Computed values

crystal; space group; case; method; remark; result
reaction Ru(PhEt)(chd)* → Ru(cyclo[CH2CHCHCHCHCH])(PhEt)* + H* on Ru(10-15); -; PhEt: ethylbenzene, chd: 1,3-cyclohexadiene; rev-vdW-DF2; -; "C-H distance in the transition state (breaking bond) 1.51 Å; magnitude of the transition state's imaginary frequency (rigid slab) 827 cm-1; net Bader charge on the adsorbate in the transition state -0.69 e; zero-point correction to the forward barrier -0.13 eV"
amorphous ternary oxide containing indium and gallium in a mole ratio of 1 to 1; -; "O atom (bonded to 3 Ga; 2.82 Å from the defect) at an O vacancy holding two H (charge +2; as one H on metal and a hydroxyl; the missing O was bonded to 1 In and 2 Ga; nearest metals Ga at 1.6 Å, In at 2.1 Å, Ga at 2.7 Å, Ga at 3.0 Å and In at 3.2 Å)"; DFT (r2SCAN); "such values missed their lab check; a learned potential made the glass"; "quadrupole coupling C_Q of ¹⁷O 6.19 MHz; field-gradient asymmetry η 0.48"
wurtzite ZnO; -; Va_Zn–Sn_Zn pair, charge +1, spin 1/2, about C1 symmetry, nucleus: Zn with 4 O at 1.93 to 2.01 Å, 2.01 Å from the atom with the most spin; r2SCAN on HSE06 geometries; the isotropic part lacks core polarization; "isotropic ⁶⁷Zn hyperfine coupling a -17.5 MHz; axial ⁶⁷Zn hyperfine coupling b (A∥ = a + 2b) 2.68 MHz"
substitutional Ta at the Nb site 3.3 Å below the Si-terminated NbSi₂(101̄2) surface; -; -; RPBE on rescaled rev-vdW-DF2 geometries; the same calculation in rev-vdW-DF2 missed its lab check on pure metals; "substitution energy (Ta taken from solid Ta, Nb returned to solid Nb) 0.21 eV; segregation energy (from the like site 4.1 Å deep, negative if this site is favored) -0.01 eV"
Si2N2O; Cmc21; O on N's site next to interstitial H, charge +1, spin 1/2, about C1 symmetry, nucleus: O with 3 Si at 1.77 to 1.80 Å, part of the defect, 2.9 Å from the atom with the most spin; r2SCAN on HSE06 geometries; this charge is never the stable one; "quadrupole coupling eQVzz/h of ¹⁷O 6.35 MHz; net spin on the atom (in its Voronoi cell) 0.003 electrons"
amorphous In-Ga-Zn-O (In:Ga:Zn = 4:1:1); -; "O atom (bonded to 3 In and 1 Ga; 2.82 Å from the defect) at an O vacancy holding one H (charge +1; as H on metal; the missing O was bonded to 2 In and 2 Ga; nearest metals Ga at 1.8 Å, Ga at 2.0 Å, In at 2.3 Å, In at 2.4 Å and Ga at 3.4 Å)"; DFT (r2SCAN); "such values missed their lab check; a learned potential made the glass"; "quadrupole coupling C_Q of ¹⁷O 1.91 MHz; field-gradient asymmetry η 0.89"
amorphous-phase In₂O₃; -; O atom (bonded to 4 In at 2.06 to 2.18 Å), sample 2, generated by quenching, no defect introduced; r2SCAN with semicore states; "such values missed their lab check; a learned potential made the glass"; quadrupole coupling C_Q of ¹⁷O 1.50 MHz
the aqueous cleavage of the Si-O bond of Si(OH)3-OSiH3 (a cluster model of SiO2) by HCl; -; 3 further explicit waters, etchant at 1 mol/L, its parts already together, associative path; ωB97M-V/SMD//B3LYP-D4; "this method missed its lab check; the change with temperature is unreliable"; "Gibbs energy barrier at 80 °C (largest rise from the reactants or any minimum reached first) 94.8 kJ/mol; log10 of the Eyring rate per bond in s⁻¹ (80 °C, 1 mol/L of preassociated etchant) -1.2"
amorphous In-Ga-Zn-O (In:Ga:Zn = 1:4:1); -; "Zn atom (neighbours O at 1.92, 1.98, 2.02 and 2.04 Å; nearest metal Ga at 2.89 Å; 4.64 Å from the defect) at an O vacancy holding two H (charge +1; as H2; the missing O was bonded to 3 Ga; nearest metals Ga at 1.9 Å, Ga at 2.4 Å, Ga at 2.8 Å, Ga at 3.0 Å and Ga at 3.2 Å)"; HSE06 on r2SCAN geometries; "not checked against measurements; a learned potential made the glass; the isotropic part lacks core polarization; this form is never the stable one in HSE06"; "isotropic ⁶⁷Zn hyperfine coupling 8.2 MHz; principal ⁶⁷Zn hyperfine value (smallest in size) 7.8 MHz; principal ⁶⁷Zn hyperfine value (middle in size) 8.0 MHz; principal ⁶⁷Zn hyperfine value (largest in size) 8.8 MHz"
c-Si; -; Cᵢ–Ga_Si pair, charge -1, atom: Si with 1 C at 1.81 Å, 3 Si at 2.33 to 2.47 Å and 1 Ga at 2.60 Å, 1.8 Å from the defect; r2SCAN ΔSCF; "such values missed their lab check; one k-point can split like atoms by about 0.3 eV; the frozen core may make Si's shifts 10 to 20% too large"; "core-level Si 2p binding-energy shift (relative to the perfect crystal) -0.18 eV; initial-state part of the Si 2p shift (relative to the perfect crystal) -0.22 eV; final-state (screening) part of the Si 2p shift (relative to the perfect crystal) 0.04 eV"
neutral Ar atom interacting with a neutral Cu atom in vacuum; -; lowest electronic state found, relative to the separated-atom limit; scalar-relativistic r2SCAN; not checked against measurements; "interaction energy (1.1 Å apart) 44.83 eV; interaction energy (1.2 Å apart) 28.84 eV; interaction energy (1.3 Å apart) 18.34 eV; interaction energy (1.4 Å apart) 11.53 eV; interaction energy (1.5 Å apart) 7.170 eV; interaction energy (1.6 Å apart) 4.428 eV"
uncovered (111) face of iridium; -; "surface Ir atom (bonded to 9 Ir, and to Ge of the adsorbate; 0.1 Å above the adsorbate-free surface's top heavy atom) beside reacted GeCl4 (split into Cl3Ge (on Ir) and Cl (on Ir)), areal coverage of 0.98 per square nanometer"; r2SCAN on r2SCAN+rVV10 geometries; other products may be lower; "Bader charge of Ir (ground state) -0.24 e; Bader charge of Ir (with the core hole, counting its charge) -0.38 e"
cleavage of the GaF₂–Cl bond in gas-phase GaF₂Cl; -; -; PBE0-D3(BJ)//ωB97X-D3(BJ); not checked against measurements; bond dissociation energy at 0 K 4.05 eV
wurtzite GaN with Sc on 50% of the cation sites; -; stress-free, one quasi-random Ga24Sc24N48 cell; r2SCAN+rVV10; not checked against measurements; electromechanical coupling kt² 26.8 %
MoF₅(ads) on Mo(321); -; -; r2SCAN+rVV10//rev-vdW-DF2; "the same calculation in rev-vdW-DF2 missed its lab check; some starts fell apart, so it may be short-lived"; "adsorption energy (negative if bound) -5.25 eV; formation energy (against Mo(s), HF(g) and H2(g)) -6.10 eV"
monoclinic HfO₂; -; Va_O, charge -1, spin 1/2, on the O site with 4 Hf at a mean 2.20 Å, about C1 symmetry, nucleus: Hf with 6 O at 2.08 to 2.26 Å, with the most spin; hybrid DFT (HSE06); "hardly checked against measurements for such a metal; the orbital term is left out, and may be large; the isotropic part lacks core polarization"; "isotropic ¹⁷⁷Hf hyperfine coupling a -11.6 MHz; axial ¹⁷⁷Hf hyperfine coupling b (A∥ = a + 2b) 6.63 MHz"
α-quartz SiO₂(0001) surface with 9.7 geminal OH groups per nm²; -; etch step (*O)2SiF2 + CH2F2(g) → (*O)SiF3 + *OCH2F (CH2F2 breaking the Si-O back bond), supercell cross-section 1.44 nm²; transition-state theory on HSE06-D3(BJ)//r2SCAN+rVV10; "r2SCAN+rVV10 missed its lab check on barriers; a lower path may exist"; "log10 of the rate of crossing the barrier in s⁻¹ (from the gas at 1 Torr, per free site, 25 °C) -51.2; log10 of the rate of crossing the barrier in s⁻¹ (from the gas at 1 Torr, per free site, 250 °C) -28.9; log10 of the rate of crossing the barrier in s⁻¹ (from the gas at 1 Torr, per free site, 600 °C) -16.8; log10 of the rate constant of crossing the barrier in s⁻¹ (from the adsorbed state, 25 °C) -45.5; log10 of the rate constant of crossing the barrier in s⁻¹ (from the adsorbed state, 250 °C) -21.4; log10 of the rate constant of crossing the barrier in s⁻¹ (from the adsorbed state, 600 °C) -8.5"
amorphous In-Ga-Zn oxide (In:Ga:Zn = 2:1:2); -; Zn atom (bonded to 5 O at 1.94 to 2.47 Å), defect-free, quenched sample 1; DFT (r2SCAN); "such values missed their lab check; a learned potential made the glass"; "quadrupole coupling C_Q of ⁶⁷Zn 43.7 MHz; field-gradient asymmetry η 0.16"
amorphous Y2O3 on amorphous SiO2; -; "O atom (bonded to 4 Y at 2.26 to 2.38 Å; 5.4 Å into the amorphous Y2O3 from the interface) in a stack"; PBEsol ΔSCF on HSE06 geometries; "atoms' shifts narrowly missed their lab check; one small model of the interface"; "core-level O 1s binding-energy shift (relative to the mean line inside the amorphous Y2O3) 0.06 eV; initial-state part of the O 1s shift (relative to the mean line inside the amorphous Y2O3) 0.06 eV; final-state (screening) part of the O 1s shift (relative to the mean line inside the amorphous Y2O3) 0.00 eV"
low-density a-InGaZnO₄ model with ρ = 5.53 g·cm⁻³; -; "In atom (neighbours O at 2.03, 2.10, 2.13 and 2.18 Å; H at 1.94 Å; nearest metal In at 3.21 Å; 1.94 Å from the defect) at an O vacancy holding one H (charge -1; as H on metal; the missing O was bonded to 3 In and 1 Zn; nearest metals In at 1.7 Å, Zn at 2.0 Å, In at 2.5 Å, In at 2.7 Å and In at 2.8 Å)"; DFT (r2SCAN); "such values missed their lab check, which had only other elements; a learned potential made the glass; it may ionize in a larger cell; metals trap two of the electrons, and in HSE06 such forms are almost never as stable as charge +1"; "quadrupole coupling C_Q of ¹¹⁵In 214 MHz; field-gradient asymmetry η 0.67"
clean (111) facet of Cu; -; "reaction C6H13S* + H2O → HexSH + OH* at a full inhibitor layer of hexanethiol (bound by HexSH → C6H13S* + ½ H2; 6.1 per nm²), simulation cell cross-section 1.48 nm²"; r2SCAN+rVV10; this method missed its lab check on layers' densities and losses; "reaction energy (from the separated reactants to the adsorbed products) 1.18 eV; reaction energy (from the separated reactants to the separated products) 1.88 eV; desorption energy of the gaseous product 0.71 eV"
amorphous In-Ga-Zn-O (In:Ga:Zn = 2:1:1); -; "In atom (bonded to 6 O; 3.45 Å from the defect) at an O vacancy holding one H (charge -1; as H on metal; the missing O was bonded to 1 In, 1 Ga and 2 Zn; nearest metals In at 1.8 Å, Zn at 2.0 Å, Zn at 2.3 Å, Ga at 2.7 Å and Ga at 3.5 Å)"; DFT (r2SCAN); "such values missed their lab check, which had only other elements; a learned potential made the glass; it may ionize in a larger cell; metals trap two of the electrons, and in HSE06 such forms are almost never as stable as charge +1"; "quadrupole coupling C_Q of ¹¹⁵In -137 MHz; field-gradient asymmetry η 0.74"
O vacancy near the amorphous Al₂O₃/amorphous InGa₃Zn₂O₈ interface; -; 0.4 Å deep in the a-Al₂O₃ layer measured from interface 2, bonded to 2 Al, 1 Ga and 1 In; TASK; "one site in one model; one charge is only metastable; a nearby site is lower; a lower state of another sort isn't counted; includes a wider rearrangement of the stack; not converged with the cell's size; a lower structure may be missing; the same calculation in HSE06 missed its lab check"; transition level above valence band of amorphous InGa3Zn2O8 (+2/0) 2.90 eV
gaseous Si(NMe2)3(OEt); -; name: tris(dimethylamino)(ethoxy)silane; ωB97X-D3(BJ); -; "Hirshfeld charge on the Si atom 0.48 e; Hirshfeld charge on each dimethylamido ligand -0.11 e; Hirshfeld charge on the ethoxo ligand -0.15 e"
crystalline InAs (F-43m) containing 6.25 Mg_In impurities per hundred In sites (1.1×10²¹ cm⁻³); -; periodically repeated neutral impurity, at the pure host's r2SCAN+rVV10 lattice constants, SOC not included; TASK on r2SCAN geometries; the same calculation in HSE06 missed its lab check; "rise of the absorption edge 0.745 eV; optical effective mass of the holes 0.515 m_e; unscreened plasma energy 1.72 eV"
abstraction reaction Cu(dmap)2(g) + H(g) → Cu(CH₃N(CH₂)CH₂CH(CH₃)O)(dmap)(g) + H₂(g); -; dmap: 1-dimethylamino-2-propoxide; ωB97X-D3(BJ); spin-contaminated; "activation entropy at 298 K and 1 bar (from separated reactants, singlet path) -99.8 J/(mol K); zero-point contribution to the activation enthalpy (from separated reactants, singlet path) -2.9 kJ/mol"
Al₃Ti(1 0 2) surface; I4/mmm, #139; axes: 3.8 × 3.8 × 8.6 Å; rev-vdW-DF2; not checked against measurements; surface energy 2.1 J/m²
Li₂Ca; Fd3̄m, #227; structure optimized with r2SCAN; hybrid DFT (HSE06); -; product ρλ of resistivity and mean free path (constant mean free path) 10.8 ×10⁻¹⁶ Ω m²
reaction Cu(acac)2* → Cu(acac)* + acac* on Al-terminated θ-CuAl2(001) precovered with 10.9 O per nm²; -; 1.83 nm² cell, acac: acetylacetonate; harmonic transition-state theory on RPBE//rev-vdW-DF2; "the layer has a lower arrangement that the search missed; the surface itself rearranges; counts from the reactant's rearranged layer; the top may be too high, as its layer is in a higher form than the reactant's; only an estimate, as no saddle converged; further bonds break past the saddle"; log10 of the reaction probability per collision from the gas (300 °C, if the layer doesn't block it) -3.8
formation of Hf(SiCl₂I)I₃ from HfI₄ and SiCl₂ via gas-phase insertion; -; -; collision-limit rate theory on ωB97M-V//ωB97X-D3(BJ); "this method missed its lab check on rates; no saddle was found, and the real rate may be far lower; may be far slower at low pressure; the bond is only partly broken in the product"; "log10 of an upper bound on the reaction probability per collision (200 °C, high-pressure limit) -0.2; log10 of an upper bound on the reaction probability per collision (300 °C, high-pressure limit) -0.6; log10 of an upper bound on the reaction probability per collision (400 °C, high-pressure limit) -1.2"
TiN(111) surface with 1 ML of NH at the lattice positions of the next N layer; -; reaction N-H* + RuO4 → N-RuO3(OH)*, simulation cell cross-section 0.93 nm²; RPBE//r2SCAN+rVV10; "r2SCAN+rVV10 missed its lab check on barriers; a structure isn't fully relaxed; includes a rearrangement of the surface"; activation barrier (from the adsorbed state) 0.69 eV
gaseous RuMe; -; name: methylruthenium; binary-encounter-Bethe (BEB) theory on Hartree-Fock orbitals with an ωB97M-V threshold; "not checked against measurements; Hartree-Fock's electronic state may differ from DFT's"; "total electron-impact ionization cross section at 50 eV 9.30 Å²; total electron-impact ionization cross section at 70 eV 9.58 Å²; total electron-impact ionization cross section at 100 eV 9.23 Å²; total electron-impact ionization cross section at 200 eV 7.33 Å²; total electron-impact ionization cross section at 500 eV 4.33 Å²; total electron-impact ionization cross section at 1000 eV 2.64 Å²"